DFT results

r2SCAN meta-GGA gives La4O4SeS2(001) (space group Amm2, no. 38) a γ_surf of 0.87 J m-2. r2SCAN meta-GGA gives Y4P3(01-18) (space group R-3m, no. 166) a γ_surf of 0.84 J m-2. r2SCAN+rVV10 gives the (001) surface of AgZnInTe3 (space group Cm) a γ_surf of 0.47 J m-2. r2SCAN meta-GGA predicts that Nb5Ge3(112) (space group I4/mcm, no. 140) has a γ_surf of 2.05 J m-2. r2SCAN meta-GGA gives FeMnSi2(100) (space group P21, no. 4) a γ_surf of 1.94 J m-2. r2SCAN+rVV10 predicts that the (101) surface of P2TeSe2 (space group C2/m) has a γ_surf of 0.21 J m-2. r2SCAN+rVV10 gives chalcopyrite magnesium germanium diarsenide(116) a γ_surf of 0.85 J m-2. r2SCAN meta-GGA gives Ga2Cu2TeSe3(20-1) (space group C2, no. 5) a γ_surf of 0.42 J m-2.